Computed values

At the GGA-PBEsol level, a (010)-oriented surface of Zn3SSe2 (No. 9) (17.6 Å thick film) shows a calculated band gap of 1.74 eV.
According to GGA-PBEsol, In substituting for Zn in MgZnO2 (P3m1) (1 in 9) has a calculated largest eigenvalue gap in the neighborhood of the Fermi level of 1.409 eV and a calculated occupied-unoccupied gap of 0.000 eV. When Mg0.5Zn0.5O (alloy) is measured, the band gap is 4.5 eV (film, metastable solid solution).
According to GGA-PBEsol, a neutral La-on-Al antisite (4-fold site) in LaPd2Al2 (P4/nmm) (30-atom cell, from the pure elements) has an E_form of 1.28 eV.
According to GGA-PBEsol, Co3Ru2 (No. 12) has a formation energy from the elements of 0.15 eV/atom.
According to HSE06 hybrid DFT, the (10-10) surface of Ti2InN (P63/mmc) (13.2 Å film) has a vacuum work function of 3.60 eV.
According to PET-OMat-S (machine-learned potential), SrAu5Ga (I-4m2) (remark: doubtful: the cell is unstable against strain in DFT) has a C11 of 76.56 GPa, a C12 of 106.1 GPa, a C13 of 62.23 GPa, a C33 of 147.1 GPa and a C44 of 12.98 GPa.
At the rev-vdW-DF2 level, a neutral C interstitial in ordered Rh2ZnSn0.5Si0.5 (No. 123) (32-site supercell) shows an electronic DOS in a window of about ±0.4 eV centered on the Fermi energy of 0.324 states/eV per atom.
At the r2SCAN meta-GGA level, SnNi5Se2 (No. 139) (remark: doubtful: it includes the strain energy of another functional's geometry) shows a formation energy from the elements of -0.27 eV/atom.
At the r2SCAN+rVV10 level, a Bi atom occupying an In lattice site (4-fold site) in In3S4 (No. 141) (substitution level 1/12) shows a substitutional energy of 1.13 eV.
According to HSE06 hybrid DFT, a (100) film of SrTiN2 (about 10 Å thick, with Ge for the outermost Ti) has a calculated band gap of 1.77 eV.
At the HISS level, ordered Fe3Al0.5Ga0.5Si2 (No. 191) (remark: doubtful: it includes the strain energy of another functional's geometry) shows a mixing energy relative to Fe3GaSi2 and Fe3AlSi2 in the P6/mmm structure of -0.840 meV/atom.
At the PET-OMat-S (machine-learned potential) level, TaNbMoMn (P4mm) shows a formation energy from the elements of -0.14 eV/atom.
At the HSE06 hybrid DFT level, a (010)-oriented surface of BiAs3Se6 (No. 11) (5.7 Å thick film) shows an electron affinity of 4.67 eV.
According to LDA+U, a neutral Sc vacancy defect in AlCr2ScO6 (No. 146) (40-site supercell) has a net magnetic moment of the simulation cell (spin only) of 21 μB and a maximum local spin moment of 2.870 μB.
At the r2SCAN meta-GGA level, a Zr atom occupying a Ti lattice site in Cu2RhTi (No. 139) (substitution level 1/9) shows an electronic DOS in a window of about ±0.4 eV centered on the Fermi energy of 0.388 states/eV per atom.
According to SCAN+rVV10, Ir3Ni3GeSi5 (Pmm2) has an electronic DOS in a window of about ±0.4 eV centered on the Fermi energy of 0.291 states/eV per atom.